Calculations on an ordered monolayer of the phosphonic acid C6H7O3P (R-PO(OH)2 → RPO3* + H2, R = phenyl) on unmodified tantalum (110) with r2SCAN+rVV10 on rev-vdW-DF2 geometries (remark: not checked against measurements; a small difference, which magnifies errors) yield a reaction energy per additional molecule as coverage goes from 3.72 to 4.35 nm⁻² (negative if favourable) of -3.3 eV and a reaction energy per additional molecule as coverage goes from 4.35 to 5.21 nm⁻² (negative if favourable) of -3.0 eV.
With DD-PBE0 on HSE06 geometries, we obtain for a pair made of Ba replacing Hf and an interstitial H atom (Ba$_\text{Hf}$–H$_\text{i}$) in baddeleyite-type HfO$_2$ (charge 0, spin 1/2, about C1 symmetry, nucleus: Hf with 7 O at 2.00 to 2.77 Å, 2.77 Å from the atom with the most spin) (remark: this charge is never the stable one) a site spin magnetisation (Voronoi-cell integration) of -0.009 electrons.
With HSE06, we obtain for a vacant O site near the interface of orthorhombic-phase HfO$_2$(100) on amorphous SiO$_2$ (o-HfO$_2$, d = 5.8 Å from interface 1, 3 Hf neighbours) (remark: one site in one model; this method missed its lab check) a frozen-geometry +1 → 0 transition level above the valence-band top of orthorhombic HfO$_2$ of 5.08 eV, a structural relaxation energy after vertical charging, q = +1 to q = 0 of 0.99 eV, a frozen-geometry 0 → +1 transition level above the valence-band top of orthorhombic HfO$_2$ of 3.05 eV, a structural relaxation energy after vertical charging, q = 0 to q = +1 of 1.05 eV and a mass-weighted structural difference between the equilibrium geometries in charge states +1 and 0 of 3.7 amu^½ Å.
With HSE06, we obtain for a pair made of C at a substitutional site and an interstitial H atom (C$_\text{Ge}$–H$_\text{i}$) in diamond-cubic Ge (at the measured lattice, charge 0, spin 1/2, about C3v symmetry, nucleus: Ge with 4 Ge at 2.43 to 2.45 Å, 3.78 Å from the atom with the most spin, mean of 3 alike) a site spin magnetisation (Voronoi-cell integration) of 0.034 electrons, a l = 0 projected spin population in the atom's PAW sphere of 0.005 electrons, a p-orbital spin population in the atom's PAW sphere of 0.013 electrons and an atomic d spin population ρ$_d$ (PAW sphere) of 0.002 electrons.
With r2SCAN, we obtain for an O atom (bonded to 2 In and 1 Zn; to 3 In and 1 Zn without the defect; 2.42 Å from the defect) at an O vacancy (charge +2; the missing O was bonded to 3 In and 1 Zn; nearest metals In at 2.0 Å, Zn at 2.2 Å, In at 2.4 Å, In at 2.5 Å and In at 3.5 Å) in amorphous In-Zn oxide (In:Zn = 1:1) (remark: such values missed their lab check; a learned potential made the glass) a ¹⁷O NMR quadrupolar coupling parameter C_Q of 4.36 MHz and an electric-field-gradient (EFG) asymmetry η of 0.51.
With LAK on r2SCAN geometries, we obtain for a Ga atom (bonded to 4 O; 4.00 Å from the defect) at an O vacancy (charge +2; the missing O was bonded to 1 In, 1 Ga and 1 Zn; nearest metals Zn at 1.8 Å, In at 2.3 Å, Ga at 2.5 Å, Ga at 3.5 Å and In at 4.0 Å) in amorphous InGaZnO4 of low density (5.24 g/cm³) (remark: such values missed their lab check; a learned potential made the glass; includes a lasting rearrangement of the glass) a ⁷¹Ga QCC (C_Q) of 24.9 MHz.
With r2SCAN, we obtain for Si segregated to the coincidence interface between Ir(111) and TiN(001) (1 solute per 1.02 nm², 16:11 surface unit cell match, twist angle 4.3°, TiN strain 3.6% and 0.3%) (remark: not checked against measurements; an idealized interface, with no sites tried inside the TiN) a surface segregation energy E$_{seg}$^surf relative to substitution in bulk Ir, solute on the Ir fracture surface (negative if bound) of -0.94 eV.
Calculations on a struck W lattice atom in WSe$_2$ (2H polytype (6 Se neighbours), 150-atom box at 0 K on the r2SCAN+rVV10 lattice, knock-on aimed ~3° off one bond, into its partner, 3° from head-on at a bonded neighbour, 131° from the c axis, clearing the Se atom 2.5 Å ahead by 0.1 Å, single 17.2 eV knock-on run) with r2SCAN (remark: not checked against measurements) yield a trajectory's peak potential energy above that of the defect-free crystal of 15.08 eV.
With HISS, we obtain for an N vacancy with added F near the interface of Al2O3 on GaN(0001) (6.2 Å into the GaN from interface 2, the N face, (000-1), of GaN against Al2O3) (remark: one site in one model; not checked against measurements) a binding energy with respect to atomic F (positive = exothermic binding), q = +2 → +2 of 6.50 eV, a binding energy with respect to atomic F (positive = exothermic binding), q = +1 → +1 of 3.94 eV, a binding energy with respect to atomic F (positive = exothermic binding), q = 0 → 0 of 4.61 eV, a binding energy with respect to free atomic fluorine (positive if favorable) for a Fermi level at the GaN valence band edge of 5.68 eV, a F removal energy referenced to the free atom at E$_F$ = (E$_c$ + E$_v$)/2 of GaN (positive if bound) of 5.23 eV and a binding energy relative to an isolated F atom with the Fermi level at the conduction band minimum of GaN (positive = bound) of 4.16 eV.
With r2SCAN+rVV10, we obtain for the band of the C-C stretch of CH bonded to two C and Ir (mixed with the bend of CH bonded to two C and Ir; the higher in wavenumber of 2 such; one mode per cell) at the reacting site after the step RuCp2 → Ru(C5H5)* + C5H5* on p(2×2)-O on Ir(111) at a quarter monolayer in fcc hollows (1.0 nm² supercell) (remark: such values missed their lab check in r2SCAN+rVV10; the product may have lower forms) a vibrational frequency in the harmonic approximation of 1412 cm^-1 and a harmonic freq. (deuterated, H → D) of 1334 cm^-1.
Calculations on regular network Al-O bond near the interface of a-SiO$_2$ with an a-Al$_2$O$_3$ overlayer (0.6 Å into the amorphous Al2O3 from interface 1, total charge 0, reaction: among the atoms of Al-O + HF, a step that breaks Al-O, Al-O, Al-F and O-H and forms Al-F, Al-F, O-H and O-H) with r2SCAN (remark: one path at one site in one model; not checked against measurements) yield an initial-state energy, E$_{IS}$, with the lone neutral site and HF in the gas phase as the energy zero of -1.24 eV and a final-state energy, E$_{FS}$, with the bare neutral site and HF in the gas phase as the energy zero of -0.84 eV.
Calculations on a Ga atom (with a share of the trapped electrons; neighbours O at 1.92, 2.01, 2.04 and 2.11 Å; nearest metal Zn at 2.73 Å; 1.56 Å from the defect) at an O vacancy (charge 0; the missing O was bonded to 2 Ga and 1 Zn; nearest metals Ga at 1.6 Å, Zn at 1.7 Å, Ga at 2.2 Å, Ga at 2.6 Å and In at 3.3 Å) in amorphous In-Ga-Zn oxide (In:Ga:Zn = 1:4:1) with r2SCAN (remark: such values missed their lab check; a learned potential made the glass) yield a ⁷¹Ga QCC (C_Q) of -15.9 MHz and an electric-field-gradient (EFG) asymmetry η of 0.44.
With r2SCAN+rVV10, we obtain for a gain peak (mostly the symmetric N-H stretch of weakly hydrogen-bonded NH2 bonded to Si; the lower in wavenumber of 2 such) in the infrared difference spectrum (after less before, reacting groups only, field normal to the surface, 20 cm-1 line width) of the step N-H* + Mo(NtBu)2(NMe2)2 → N-Mo(NtBu)2(NMe2)* + HNMe2 on β-Si$_3$N$_4$(0001) covered with NH$_2$ (6.0 nm⁻²) and NH (6.0 nm⁻²) (1.5 nm² supercell) (remark: not checked against measurements; the product may have lower forms) an increase in I$_{IR}$ per cell, reported as one line of the same peak amplitude of 12 km/mol.
With HSE06 on r2SCAN geometries, we obtain for an O atom (of a hydroxyl; neighbours In at 2.13 Å (which has 6 O), In at 2.29 Å (5 O), In at 2.36 Å (6 O); H at 0.968 Å; 0.97 Å from the defect) at interstitial H (charge +1; as a hydroxyl; nearest metals In at 2.5 Å, In at 2.6 Å, In at 2.7 Å, In at 2.8 Å and In at 3.2 Å) in amorphous In-Zn oxide (In:Zn = 5:1) (remark: such values missed their lab check; a learned potential made the glass) a ¹⁷O NMR quadrupolar coupling parameter C_Q of -6.33 MHz and an electric-field-gradient (EFG) asymmetry η of 0.65.
With HSE06-D3(BJ)//r2SCAN+rVV10, we obtain for the reaction AsH3(g) → AsH2* + H* (dissociative adsorption; AsH2 goes to the Al atom and H to the N atom) at two bonded surface atoms (bare Al and bare N) on bare (11-20) face of AlN (1.07 nm² surface cell) (remark: r2SCAN+rVV10 missed its lab check on barriers; a higher saddle may lie on the way) an energy barrier relative to the adsorbed reactants of 1.04 eV, an energy of the activated complex with the isolated reactants taken as zero of -0.04 eV and a reverse barrier of 1.67 eV.
With LDA on r2SCAN+rVV10 geometries, we obtain for a free-standing (011) film of 8 cation layers cut from antipolar orthorhombic (Pbca) Hf0.5Zr0.5O2 (indexed on a 10.0 × 5.2 × 5.1 Å cell, Hf and Zr in alternate planes, with 3 H2O taken up on each face per 73 Å² cell) (remark: the same calculation in r2SCAN+rVV10 missed its lab check) a surface formation energy (mean of both faces, relative to the crystal and free H2O at 0 K) of 0.50 J/m² and an adsorption energy per H$_2$O relative to the bare film (negative if favorable) of -2.240 eV.